Simulation summary

With r2SCAN+rVV10, we obtain for manganese on the magnesium site in MgMoN2 in P63/mmc (12.5% Mn doping) a net spin magnetization integrated over the cell of 5 μB and a largest local spin magnetic moment μ_spin of 4.107 μB. Calculations on a neutral missing calcium atom in perovskite CsCaH3 (40-atom supercell) with AM05 yield a net spin magnetization integrated over the cell of 1.997 μB and a largest local spin magnetic moment μ_spin of 0.218 μB. Calculations on iodine on the selenium site (site 3 of 3) in MgSe in R3m (on 1 of 12 sublattice sites) with DFT-PBEsol (remark: doubtful: the moment doesn't fit the electron count, so bands are partly filled on this k-mesh) yield a net spin magnetization integrated over the cell of 0.778 μB and a largest local spin magnetic moment μ_spin of 0.037 μB. Calculations on Sb substituting for Zn (site 2 of 2) in Zn2SiO4 in R-3 (1 in 12) with r2SCAN+rVV10 yield a net spin magnetization integrated over the cell of 1 μB.